DFT results

InCuO (space group C2/c); RPBE; density of states N(E) averaged over approximately E_F ± 0.4 eV 0.199 states/eV per atom
Ti2TaAlC2 (space group P63/mmc); DFT-PBE; density of states N(E) averaged over approximately E_F ± 0.4 eV 0.346 states/eV per atom
HfWSiGe (space group Pmmm); DFT (LDA); density of states N(E) averaged over approximately E_F ± 0.4 eV 0.534 states/eV per atom
TaVN2 (space group P3m1), [0001] axis strained uniaxially by -3%; LDA (VWN); density of states N(E) averaged over approximately E_F ± 0.4 eV 0.556 states/eV per atom